We ran PBEsol on calcite-type scandium borate (lattice fixed to that of InBO3) (remark: without LO-TO splitting) and found that its highest-frequency Γ mode without LO–TO splitting is 1172 cm⁻¹.
When magnesium tin nitride (R3m, #160) is calculated with revPBE+D3(BJ) (remark: without LO-TO splitting), the highest-frequency Γ mode without LO–TO splitting is 662 cm⁻¹.